Calculated properties

LaScAl2O6 [P4/mmm], 1 + 1 superlattice by PBEsol => orientationally averaged electronic relative permittivity εr,∞ 5.590, long-wavelength index of refraction (isotropic average) 2.364
LaYTa2O8 [P2/c], superlattice with a 2 + 2 repeat by HSE06 => volumetric mass density 7.615 g/cc, average nearest-neighbor distance ⟨dNN⟩ 1.988 angstrom, lattice parameter a 5.202 angstrom, lattice parameter b 11.25 angstrom, c-axis lattice parameter 5.384 angstrom, cell angle beta (conventional cell) 96.54 °
CrCoGa [I4mm] by PBEsol => DOS within ~0.4 eV of EF 0.922 states/eV per atom, DOS spin polarization near EF 4.64 %, highest spin magnetic moment among all atomic sites 0.092 μB
Sr2Ag2AsBi [P3m1] by OFR2 => R(589 nm) 50.96 %, refractive index n (λ = 589 nm) 5.110, optical extinction coefficient at a wavelength of 589 nm 2.085, refractive index n (λ = 193 nm) 1.389, optical extinction coefficient at a wavelength of 193 nm 1.820